With HSE, we obtain for the (100) surface of CdBiS2Cl (C2/m) (12.7 Å film) an electron affinity of 3.96 eV. With BLYP+D3, we obtain for copper silver sulfide(100) (Pnma) (t_film = 7.9 Å) an electron affinity of 2.82 eV.